Simulation summary

compound; case; theory; remark; thermochemical threshold energy at 0 K [eV]
gas-phase dissociative ionization e⁻ + Hf(NEt2)4 → Hf(NEt2)3 + NEt2⁺ (rearranged) + 2 e⁻; -; PBE0-D3(BJ)//ωB97X-D3(BJ); not checked against measurements; 9.09
Ga(OAc)2 + rearranged OAc⁺ + 2e⁻ channel in the electron ionization of gas-phase Ga(OAc)3; -; ωB97M-V//ωB97X-D3(BJ); not checked against measurements; 12.27
gas-phase dissociative electron attachment e⁻ + SnMe3(vinyl) → SnMe2(vinyl)⁻ + CH3; -; r²SCAN-D4//ωB97X-D3(BJ); not checked against measurements; 1.02
the gas-phase ion-pair formation e⁻ + GaMe(NiPr2) → GaMe⁺ + NiPr2⁻ + e⁻; -; B2GP-PLYP-D3(BJ)//ωB97X-D3(BJ); not checked against measurements; 8.62
gas-phase dissociative electron attachment e⁻ + TaF5(SMe2) → TaF5⁻ + Me2S; -; ωB97M-V//ωB97X-D3(BJ); not checked against measurements; -0.20
the gas-phase dissociative electron attachment e⁻ + S(OMe)2 → S(OMe)⁻ + OCH3; -; r²SCAN-D4//ωB97X-D3(BJ); not checked against measurements; 0.94
gas-phase dissociative ionization e⁻ + MgH(NMe2) → MgH⁺ + NMe2 + 2 e⁻; -; PBE0-D3(BJ)//ωB97X-D3(BJ); not checked against measurements; 9.77
dissociative electron ionisation of isolated Si(SiH3)F (products: SiF, SiH3⁺, 2 e⁻); -; ωB97M-V//ωB97X-D3(BJ); not checked against measurements; 10.42
electron-induced breakup of a free PH2(CF3) molecule into structurally rearranged PH(CF3)⁺, a neutral hydrogen atom and 2 outgoing electrons; -; CCSD(T)//ωB97X-D3(BJ); not checked against measurements; 11.90
dissociative electron attachment to gas-phase MoF4(OH) producing MoF4⁻ and OH; -; ωB97M-V//ωB97X-D3(BJ); not checked against measurements; 0.82
dissociative electron ionisation of isolated Ni(CO)2(N2) (products: Ni(CO)(N2), CO⁺, 2 e⁻); -; B2GP-PLYP-D3(BJ)//ωB97X-D3(BJ); not checked against measurements; 15.73
gas-phase dissociative ionization e⁻ + Cu(NEt2) → Cu⁺ + NEt2 + 2 e⁻; -; B2GP-PLYP-D3(BJ)//ωB97X-D3(BJ); not checked against measurements; 9.86
gas-phase dissociative electron attachment e⁻ + SiH2(OMe) → SiH(OMe)⁻ + H; -; CCSD(T)//ωB97X-D3(BJ); not checked against measurements; 1.93
the gas-phase dissociative ionization e⁻ + SiBr3I → SiBr3⁺ + I + 2 e⁻; -; PBE0-D3(BJ)//ωB97X-D3(BJ); not checked against measurements; 10.60
gas-phase dissociative ionization e⁻ + SnMe(SiH3) → Sn(SiH3)⁺ + CH3 + 2 e⁻; -; r²SCAN-D4//ωB97X-D3(BJ); not checked against measurements; 9.35
electron-impact cracking of SiH2I2 gas to SiH2I⁺ + I + 2e⁻; -; ωB97M-V//ωB97X-D3(BJ); not checked against measurements; 10.61
the gas-phase dissociative ionization e⁻ + Co(CO)(NO)(PF3) → Co(CO)(NO)⁺ + PF3 + 2 e⁻; -; r²SCAN-D4//ωB97X-D3(BJ); not checked against measurements; 9.47
gas-phase negative ion formation via e⁻ + GaFCl → GaF + Cl⁻; -; B2GP-PLYP-D3(BJ)//ωB97X-D3(BJ); not checked against measurements; -1.66
ion-pair production in the gas phase (e + Mo(C2H4)(CO)2 → C2H4⁺ + Mo(CO)2⁻ + e); -; B2GP-PLYP-D3(BJ)//ωB97X-D3(BJ); not checked against measurements; 11.03
gas-phase dissociative ionization e⁻ + ZnMe2(OMe2) → ZnMe2 + Me2O⁺ + 2 e⁻; -; r²SCAN-D4//ωB97X-D3(BJ); not checked against measurements; 9.72
gas-phase dissociative electron attachment e⁻ + GeMe3(acac) → GeMe3⁻ + acac; acac: acetylacetonato; PBE0-D3(BJ)//ωB97X-D3(BJ); not checked against measurements; 2.11
dissociative electron attachment to gas-phase TiF(OH) producing TiF⁻ and OH; -; B2GP-PLYP-D3(BJ)//ωB97X-D3(BJ); not checked against measurements; 4.39
electron-impact cracking of RuOCl2 gas to RuCl2⁺ + O + 2e⁻; -; ωB97M-V//ωB97X-D3(BJ); "not checked against measurements; a ground state's spin is unsure"; 13.82
the gas-phase dissociative ionization e⁻ + SiMe2(NH2)2 → SiMe2(NH2) + NH2⁺ + 2 e⁻; -; r²SCAN-D4//ωB97X-D3(BJ); not checked against measurements; 15.45